Calculated properties

| compound | space group | system | theory | result |
|---|---|---|---|---|
| Sb2WO6 | Aea2, no. 41 | biaxial ε∥ = -1%, (001) plane | LDA | longest distance from W to its first shell of neighbours 2.044 Å; strain normal to the (001) plane 0.611 % |
| VWO5 | Pmn21 | - | r2SCAN | longest distance from W to its first shell of neighbours 2.153 Å |